First-principles data

Calculations on CaAl2Ge2 (space group P-3m1) with DFT-PBEsol yield a mean density of states in a window of roughly ±0.2 eV centred on EF of 0.121 states/eV per atom, a direction-averaged Drude plasma frequency of 2.038 eV, an ab-plane unscreened plasma frequency of 2.242 eV, a ħω_p,c of 1.550 eV, an orientation-averaged ρλ product of 63.20 10⁻¹⁶ Ω m² and a basal-plane ρλ of 54.50 10⁻¹⁶ Ω m².

Calculations on CoAl4 (space group I4/m) with DFT (LDA) yield a mean density of states in a window of roughly ±0.2 eV centred on EF of 0.448 states/eV per atom.